First-principles data

Compound	Space group	System	Functional	Computed band-gap energy [eV]
Au2HfMg	Fm-3m, cubic	on the lattice of MgHfPd2	SOGGA	0.00
RbSbZn	P6_3/mmc, hexagonal	on the lattice of KZnSb	DFT-LDA	0.56
ordered Ga0.25Al0.75P0.75As0.25	Pmm2, orthorhombic	-	HSE06 hybrid DFT	2.09
Hf2N2Se	P-3m1, trigonal	-	LC-ωPBE	6.08